Calculations on NbTaAl6 (space group C2/m) (+1% biaxial strain in the (001) plane) with PBE yield a d_max from Al to its first coordination shell of 2.917 Å and a strain perpendicular to the (001) plane of -0.545 %.
Calculations on ordered Al0.5Ga1.5O3 (space group R3) (-1.6% (10-10) biaxial strain) with PET-OMAD-S (machine-learned potential) yield a strain energy Es of 5.914 meV per atom and a direction-averaged in-plane stress σip (positive for tension) of -6.370 GPa.